First-principles data

La2N2Se in C2/c, at 600 K by r2SCAN -> wavenumber below which vibrational modes carry 50% of the heat current 55 cm^-1, wavenumber below which vibrational modes carry 90% of the heat current 205 cm^-1
copper bismuthate (Bi₂CuO₄) in I4cm, 600 K by r2SCAN -> wavenumber below which vibrational modes carry 50% of the heat current 41 cm^-1, wavenumber below which vibrational modes carry 90% of the heat current 221 cm^-1